{"compound": "half-Heusler zirconium nickel tin", "system": "Ga replacing Sn, at the allowed chemical potentials that minimize its formation energy", "method": "r2SCAN with HSE06 band edges", "formation energy with the Fermi level at midgap [eV]": 0.47}
{"compound": "ordered Mg₀.₇₅Hg₀.₂₅S", "space_group": "P4̄3m", "system": "antisite Mg on the Hg sublattice, at the allowed chemical potentials that minimize its formation energy", "method": "r2SCAN with HSE06 band edges", "formation energy with the Fermi level at midgap [eV]": -0.04}
{"compound": "FePS", "space_group": "P2₁/c", "system": "interstitial H, at the allowed chemical potentials that minimize its formation energy", "method": "r2SCAN with HSE06 band edges", "formation energy with the Fermi level at midgap [eV]": 1.35}
{"compound": "3R-molybdenum diselenide", "system": "interstitial H, at the allowed chemical potentials that minimize its formation energy", "method": "r2SCAN+rVV10 with HSE06 band edges", "formation energy with the Fermi level at midgap [eV]": 1.62}